Simulation summary

[r²SCAN] low-density a-InGaZnO4 (ρ = 5.24 g/cm³), O atom (bonded to 1 Ga and 3 Zn; 3.09 Å from the defect) at an O vacancy (charge +2; the missing O was bonded to 1 In, 1 Ga and 1 Zn; nearest metals In at 2.2 Å, Zn at 2.7 Å, Ga at 2.8 Å, Zn at 3.0 Å and Zn at 3.2 Å) (remark: not checked against measurements; a learned potential made the glass; without the cell's charged background, about 0.2 eV higher per unit of positive charge; with the core hole its sign may differ): O 1s BE shift (initial state only) vs. mean O BE of the defect-free film = 0.64 eV, initial-state O 1s core-level binding energy shift relative to the same atom in the defect-free structure = 0.24 eV
[r²SCAN] amorphous In-Ga-Zn-O (In:Ga:Zn = 2:3:1), O atom (bonded to 2 Ga and 1 Zn; 3.34 Å from the defect) at an O vacancy holding one H (charge +1; as H on metal; the missing O was bonded to 1 In, 2 Ga and 1 Zn; nearest metals Ga at 2.0 Å, Ga at 2.2 Å, Zn at 2.2 Å, In at 2.6 Å and Ga at 2.9 Å) (remark: not checked against measurements; a learned potential made the glass; includes a lasting rearrangement of the glass; without the cell's charged background, about 0.2 eV higher per unit of positive charge; with the core hole its sign may differ): O 1s BE shift (initial state only) vs. mean O BE of the defect-free film = -0.11 eV, initial-state O 1s core-level binding energy shift relative to the same atom in the defect-free structure = 0.30 eV